Computed values

bond scission in a free Si(NCO)3 molecule to form Si(NCO)2 and NCO; B2GP-PLYP-D3(BJ)//ωB97X-D3(BJ) (remark: not checked against measurements); bond dissociation energy at 0 K: 3.41 eV
amorphous HfO2 with 6.7 OH per nm², reaction HfCl4 → HfCl3* + Cl* at a full inhibitor layer of bis(dimethylamino)dimethylsilane (bound by SiMe2(NMe2)2 + H* → SiC4H12N* + C2H7N; 1.7 per nm²), less one molecule per cell,, 1.19 nm² cell, gas at 10 Pa; transition-state theory on rev-vdW-DF2//r2SCAN+rVV10 (remark: not checked against measurements; one patch of a glass that a learned potential made; with estimated vibrations); log10 of the rate constant of the reaction from the adsorbed state in s⁻¹ (250 °C): 8.0